Computed values

Task: estimate the rev-vdW-DF2 on r2SCAN+rVV10 geometries result for one triplet O2 molecule in vitreous GeS₂ (remark: not checked against measurements; a learned potential made the glass; the search can miss sites where the gas takes an electron or reacts; in some cells one of the path's saddles is unconfirmed, so the barrier may be too low, or the top is approximate, as no saddle converged).
Answer: 5-cell median of the bottleneck energy on the easiest permeation path through the glass, relative to the permeant in vacuum 0.36 eV and migration barrier from the lowest-energy site to the highest saddle point on the most favorable path through the glass, median across 5 simulation cells 0.50 eV

Q: What does PBE0-D3(BJ) on r2SCAN+rVV10 geometries give for one N2 molecule in vitreous Hf₂Si₂O₅N₂ (at one cell's bottleneck, in a ring of 2 Hf, 4 Si, 2 N and 4 O atoms, centred 1.79 Å from the nearest atom of the undisturbed glass, closest contact N to O 2.28 Å) (remark: not checked against measurements; a learned potential made the glass; for the intact gas, which may also react with the glass)?
A: The permeation barrier (highest point on the lowest-barrier path through the glass, relative to the free gas) is 2.87 eV and the migration barrier from the lowest-energy site to the highest saddle point on the most favorable path through the glass is 2.72 eV.

Q: What does r2SCAN+rVV10 give for one HF molecule in vitreous As₂Se₃ (diffusion bottleneck in a single cell, its center 2.06 Å from the closest atom of the guest-free glass, closest contact d(H–Se) = 2.03 Å) (remark: not checked against measurements; a learned potential made the glass; a lower path may be missing)?
A: The permeation barrier (highest point on the lowest-barrier path through the glass, relative to the free gas) is 0.30 eV, the migration barrier from the lowest-energy site to the highest saddle point on the most favorable path through the glass is 0.82 eV and the change in the permeation barrier due to zero-point motion is 0.04 eV.

Task: estimate the r2SCAN+rVV10 result for one N2 molecule in vitreous Ga₂O₃ (at one cell's bottleneck, in a ring of 5 Ga and 5 O atoms, centred 1.44 Å from the nearest atom of the undisturbed glass, closest contact N to Ga 2.26 Å) (remark: not checked against measurements; a learned potential made the glass; bonds of the glass change; for the intact gas, which may also react with the glass; a lower path may be missing).
Answer: permeation barrier (highest point on the lowest-barrier path through the glass, relative to the free gas) 3.83 eV, migration barrier from the lowest-energy site to the highest saddle point on the most favorable path through the glass 2.96 eV and change in the permeation barrier due to zero-point motion 0.07 eV

Q: What does rev-vdW-DF2 on r2SCAN+rVV10 geometries give for one triplet O2 molecule in vitreous Sc₂O₃ (at one cell's bottleneck, in a ring of 4 Sc and 4 O atoms, centred 1.84 Å from the nearest atom of the undisturbed glass, closest contact O to O 2.08 Å) (remark: not checked against measurements; a learned potential made the glass; bonds of the glass change; the search can miss sites where the gas takes an electron or reacts; for the intact gas, which may also react with the glass; the gas is partly an ion, which semilocal DFT favours; some of the gas's spin passes to the glass; a lower path may be missing)?
A: The permeation barrier (highest point on the lowest-barrier path through the glass, relative to the free gas) is 4.02 eV and the migration barrier from the lowest-energy site to the highest saddle point on the most favorable path through the glass is 2.68 eV.

Q: What does PBE0-D3(BJ) on r2SCAN+rVV10 geometries give for one Kr atom in amorphous ZrSiO4 (at one cell's bottleneck, in a ring of 5 Zr, 4 Si and 9 O atoms, centred 1.84 Å from the nearest atom of the undisturbed glass, closest contact Kr to O 2.63 Å) (remark: not checked against measurements; a learned potential made the glass; bonds of the glass change)?
A: The permeation barrier (highest point on the lowest-barrier path through the glass, relative to the free gas) is 2.18 eV and the migration barrier from the lowest-energy site to the highest saddle point on the most favorable path through the glass is 1.64 eV.

Q: What does rev-vdW-DF2 on r2SCAN+rVV10 geometries give for one Kr atom in vitreous LaAlO₃ (at one cell's bottleneck, in a ring of 5 Al and 5 O atoms, centred 1.62 Å from the nearest atom of the undisturbed glass, closest contact Kr to O 2.56 Å) (remark: not checked against measurements; a learned potential made the glass; bonds of the glass change; a lower path may be missing)?
A: The permeation barrier (highest point on the lowest-barrier path through the glass, relative to the free gas) is 4.27 eV.

Task: estimate the PBE0-D3(BJ) on r2SCAN+rVV10 geometries result for one Kr atom in vitreous HfAl₂O₅ (at one cell's bottleneck, in a ring of 4 Al, 2 Hf and 6 O atoms, centred 1.14 Å from the nearest atom of the undisturbed glass, closest contact Kr to O 2.47 Å) (remark: not checked against measurements; a learned potential made the glass; bonds of the glass change; one of the path's saddles is unconfirmed, so the barrier may be too low; a lower path may be missing).
Answer: permeation barrier (highest point on the lowest-barrier path through the glass, relative to the free gas) 6.61 eV and migration barrier from the lowest-energy site to the highest saddle point on the most favorable path through the glass 4.03 eV

Q: What does r2SCAN+rVV10 give for one triplet O2 molecule in amorphous MgAl2O4 (at one cell's bottleneck, centred 1.05 Å from the nearest atom of the undisturbed glass, closest contact O to Al 2.02 Å) (remark: not checked against measurements; a learned potential made the glass; bonds of the glass change; the search can miss sites where the gas takes an electron or reacts; for the intact gas, which may also react with the glass; what the saddle joins is unconfirmed; the gas is partly an ion, which semilocal DFT favours; some of the gas's spin passes to the glass; another electronic state may be lower; a lower path may be missing; the top is approximate, as no saddle converged)?
A: The permeation barrier (highest point on the lowest-barrier path through the glass, relative to the free gas) is 3.42 eV, the migration barrier from the lowest-energy site to the highest saddle point on the most favorable path through the glass is 2.11 eV and the change in the permeation barrier due to zero-point motion is 0.05 eV.

Q: What does PBE0-D3(BJ) on r2SCAN+rVV10 geometries give for one H2O molecule in amorphous GeO2 (at one cell's bottleneck, centred 2.72 Å from the nearest atom of the undisturbed glass, closest contact H to O 1.99 Å) (remark: not checked against measurements; a learned potential made the glass; what the saddle joins is unconfirmed; one of the path's saddles is unconfirmed, so the barrier may be too low; a lower path may be missing)?
A: The permeation barrier (highest point on the lowest-barrier path through the glass, relative to the free gas) is -0.22 eV and the migration barrier from the lowest-energy site to the highest saddle point on the most favorable path through the glass is 0.65 eV.

Q: What does PBE0-D3(BJ) on r2SCAN+rVV10 geometries give for one N2 molecule in vitreous GeSe₂ (remark: not checked against measurements; a learned potential made the glass; in some cells the top is approximate, as no saddle converged)?
A: The 5-cell median of the bottleneck energy on the easiest permeation path through the glass, relative to the permeant in vacuum is 0.56 eV.

Task: estimate the r2SCAN on r2SCAN+rVV10 geometries result for one Ar atom in vitreous GeSe (remark: not checked against measurements; a learned potential made the glass; in some cells the top is approximate, as no saddle converged, or what the saddle joins is unconfirmed, or the barrier is only a lower bound for its path, or a lower path may be missing).
Answer: 5-cell median of the bottleneck energy on the easiest permeation path through the glass, relative to the permeant in vacuum 1.77 eV and migration barrier from the lowest-energy site to the highest saddle point on the most favorable path through the glass, median across 5 simulation cells 1.53 eV